Crystal & Space group & System & Method & Perpendicular strain ε⊥ along the (11-20) normal [%] \\
\hline
wurtzite InP & P63mc & -2.4% biaxial strain in the (11-20) plane & r²SCAN & 1.938 \\